crystal	symmetry	system	theory	computed smallest direct gap [eV]
Y₂O₂Te	#139	-	GW (G0W0@PBE)	3.386
ordered Hf₀.₂₅Zr₀.₇₅O₂	#12	P = 16 GPa	HSE06@PBE	5.790
ordered Zr₀.₇₅Ti₀.₂₅O₂	#38	uniaxially strained by -1% along [100]	SCAN	3.199
HfSi3O8	Fmm2	-	HSE06@PBE	6.549
ordered BaHf₀.₅Zr₀.₅O₃	#225	lattice parameters set to Ba₂ZrTiO₆ values	revPBE	3.665
MoSnLi₂O₆	#148	under biaxial strain of -4.5% in the (0001) plane	DFT (LDA)	2.799
ordered Sn₀.₂Si₀.₈C	#156	-	GW (G0W0@PBE)	3.039
Si2GeSn	Pmm2	-2.4% biaxial strain in the (001) plane, other dimensions held	PBE0	1.589
AuAlSe2	-	sheet	PBE0@PBE	2.117
AgAsO3	C2/c	+5.4% shear strain between [100] and [010]	PBE0@PBE	3.026
ordered Ge₁.₅Si₁.₅N₄	#6	under biaxial strain of -1% in the (100) plane	HSE06@PBE	4.983
ordered CuIn₀.₅Al₀.₅O₂	#12	[001]–[010] shear strain: +1.5%	DFT-PBEsol	1.146
Hf5SiN8	I-4	-	DFT-PBE	1.852
Zr₂HfPb₃Se₉	#156	P = 2 GPa	B3LYP	1.445
ordered Sr₀.₅Ca₀.₅TiO₃	#65	-	DFT (r2SCAN)	2.580
ordered AlP₀.₅As₀.₅	#160	uniaxially strained by -3% along [0001]	HSE06@PBE	2.705